At the WC level, F incorporated on the C sublattice (FC) (site 2 of 2) in hexagonal Ti$_4$C$_3$S in P6$_3$/mmc, #194 (16.7% F) shows a near-Fermi-level density of states (DOS, window half-width ≈ 0.4 eV) of 0.433 states/eV per atom.

According to hybrid DFT (HSE06), triclinic Au$_3$GeSb(010) surface in P$\bar{1}$, #2 (18.7 Å film) has a calculated band gap of 0.00 eV.

At the hybrid DFT (HSE06) level, Bi substituting for Te (next to 1 In and 2 Sc) in ScInTe3 in Cc (1 in 18) (remark: doubtful: it includes the strain energy of another functional's geometry) shows an energy of substitution of 2.17 eV.

According to PET-OMat-S (machine-learned potential), a neutral Y vacancy (VY) in hexagonal Y$_3$NiZn$_2$Al$_3$ in P$\bar{6}$2m, #189 (27-atom cell, from the pure elements) has a defect formation energy of 3.02 eV.

At the PET-OMat-S (machine-learned potential) level, monoclinic Ni$_7$Cu$_3$ in C2/m, #12 shows a lowest optical phonon frequency at Γ (imaginary shown as negative) of 114.5 cm^-1.

At the DFT (LDA) level, monoclinic Pb$_3$SnSe$_4$(010) surface in C2/m, #12 (4.3 Å film) shows an electron affinity χ of 3.63 eV.

According to DFT-PBEsol, a neutral In vacancy (VIn) (site 2 of 7) in rhombohedral In$_7$P$_3$As$_4$ in R3m, #160 (42-atom cell, from the pure elements) has a defect formation energy of 3.38 eV.

According to DFT-PBEsol, triclinic K$_3$ScH$_5$F in P1, #1 has a volume of 17.6 A^3/atom.

According to vdW-DF-cx, tetragonal LaAl$_3$Si in I4mm, #107 has a near-Fermi-level density of states (DOS, window half-width ≈ 0.4 eV) of 0.467 states/eV per atom.

At the DFT (r2SCAN) level, Mn incorporated on the Cu sublattice (MnCu) (8-fold site) in orthorhombic Sr$_5$Cu$_3$ in Fmmm, #69 (1 in 12) shows a near-Fermi-level density of states (DOS, window half-width ≈ 0.4 eV) of 0.700 states/eV per atom, a spin polarization around the Fermi energy of -4.22 %, a M$_{tot}$ per cell of 4.4 μB and a largest local spin magnetic moment μ$_{spin}$ of 4.940 μB.

At the hybrid DFT (HSE06) level, tetragonal GeSi$_2$(100) surface in I4$_1$/amd, #141 (7.8 Å film, hydrogen-capped) shows a calculated band gap of 1.81 eV.

According to SG4, tetragonal Y$_3$PdZn$_2$(110) surface in P4/mmm, #123 (9.9 Å film) (remark: doubtful: it includes the strain energy of another functional's geometry) has a surface energy per unit area of 1.23 J/m^2.

According to MACE-MPA-0 (machine-learned potential), trigonal diiron silicide (Fe$_2$Si) in P$\bar{3}$m1, #164 has a volume of 11.0 A^3/atom.

At the r²SCAN+D3(BJ)-ATM level, a neutral S vacancy (VS) in trigonal BeCdSSe in P3m1, #156 (36-atom cell, from the pure elements) shows a defect formation energy of 3.60 eV.

At the AM05 level, orthorhombic Ru$_3$Ga$_2$Al(100) surface in Cmmm, #65 (4.2 Å film) shows a near-Fermi-level density of states (DOS, window half-width ≈ 0.2 eV) of 1.453 states/eV per atom.

At the PET-OMat-S+D3(BJ) (machine-learned potential) level, P incorporated on the Si sublattice (PSi) in monoclinic Na$_4$MgSi$_2$Se$_6$ in C2, #5 (1 in 4) shows an energy of substitution of 1.51 eV.

According to hybrid DFT (HSE06), a (010) film of NbW (about 11 Å thick ({100} on the underlying cubic axes), with Ta for the outermost W) has a calculated band gap of 0.00 eV.

According to DFT (r2SCAN), monoclinic NaRuO$_3$ in C2/m, #12 has an enthalpy of formation of -1.33 eV/atom.

At the DFT-PBEsol level, the (100) surface of CrCuAl in P4/nmm (8.8 Å film) shows a near-Fermi-level density of states (DOS, window half-width ≈ 0.2 eV) of 0.653 states/eV per atom.

According to MS0, orthorhombic Ca$_2$ScO$_3$ in Immm, #71 has a calculated band gap of 0.00 eV.

According to DFT (r2SCAN), S incorporated on the O sublattice (SO) (site 1 of 3) in orthorhombic Sr$_2$ZnO$_3$ in Pnma, #62 (1 in 24) has an energy of substitution of 1.79 eV.

According to HSE06+D3(BJ), trigonal Zr$_4$S$_7$Se in P3m1, #156 has a calculated maximum gap around the Fermi energy of 1.230 eV and a calculated electronic gap between occupied and empty levels of 1.230 eV.

According to optB88-vdW, Sn incorporated on the In sublattice (SnIn) in cubic MgAuIn in F$\bar{4}$3m, #216 (1 in 16) (remark: doubtful: it includes the strain energy of another functional's geometry) has an energy of substitution of -0.18 eV.

At the DFT (r2SCAN) level, Ga substituting for Si (next to 3 Mo, 5 Si and 2 W) in W3MoGe2Si6 in C2/m (1 in 18) shows a unit cell dimension a of 8.565 angstrom, a b of 3.236 angstrom, a length of lattice vector c of 12.56 angstrom, an average nearest-neighbor distance at the 10-coordinate dopant site of 2.653 angstrom and a relative change in volume per atom of 0.466 %.

According to HSE03, the (001) surface of AlSiP3 in Pnma (6.1 Å film) has an electron affinity χ of 3.77 eV.

According to EAM (force field), Ta2WMo2 in Fmm2 has a shear modulus (VRH average) of 102.8 GPa, a Young's modulus (Voigt–Reuss–Hill average) of 270.6 GPa, a ν$_H$ of 0.317, a longitudinal wave velocity of the polycrystalline aggregate of 5.077 km/s, a transverse elastic wave velocity in the polycrystal of 2.630 km/s and a θ$_D$ from elastic constants of 344.4 K.

At the HISS level, tetragonal ZrPd$_{12}$Bi$_3$ in P4/mmm, #123 (remark: doubtful: the average over energy may be far from the value at the Fermi level itself, and can even change the other way) shows a near-Fermi-level density of states (DOS, window half-width ≈ 0.4 eV) of 0.391 states/eV per atom.

According to DFT (r2SCAN), monoclinic La$_3$Al$_4$Ge$_2$ in C2/m, #12 has a near-Fermi-level density of states (DOS, window half-width ≈ 0.2 eV) of 0.346 states/eV per atom.

According to r²SCAN+rVV10, the (11-20) surface of AuCoS2 in P63/mmc (8.3 Å film) has an ionization potential of 5.72 eV.

According to r²SCAN+rVV10, the (11-20) surface of Sr2Zn2GeSn in P-6m2 (8.9 Å film) has a surface energy per unit area of 1.02 J/m^2.

At the DFT (r2SCAN) level, a neutral Rh vacancy (VRh) (5-fold site) in tetragonal Sr$_2$Rh$_3$PdGe$_4$ in P$\bar{4}$m2, #115 (30-atom cell) shows an average outward relaxation of the first-neighbor shell around the defect of -0.022 angstrom and a largest displacement magnitude among host-lattice atoms of 0.222 angstrom.

At the EV93 level, Si incorporated on the P sublattice (SiP) in rhombohedral Fr$_4$ZnP$_2$ in R$\bar{3}$m, #166 (1 in 8) shows a calculated electronic gap between occupied and empty levels of 0.000 eV.